Calculated properties

Q: What does DFT-PBEsol give for monoclinic Ni3IrGeSi3 in Pm?
A: The mean Ir-site bond distance (CN = 10) is 2.553 Å.